initially clean Al(111) with 29.0 F atoms added per nm², recoil ejection of Al from the surface, kick along the outward normal to the Al atom, which has 6 Al-F and 3 Al-Al bonds to the surface and lies 0.98 Å below the highest atom, 0.83 nm² cell at 0 K, one trajectory after a recoil of 22.91 eV
functional: r2SCAN molecular dynamics
magnetic moment from the spin density inside the Al's atomic spheres at a simulation time of 35.24 fs: 0.00 μ_B
magnetic moment from the spin density inside the Al's atomic spheres at a simulation time of 41.44 fs: 0.00 μ_B
magnetic moment from the spin density inside the Al's atomic spheres at a simulation time of 49.55 fs: 0.00 μ_B
magnetic moment from the spin density inside the Al's atomic spheres at a simulation time of 56.92 fs: 0.00 μ_B
magnetic moment from the spin density inside the Al's atomic spheres at a simulation time of 66.52 fs: 0.00 μ_B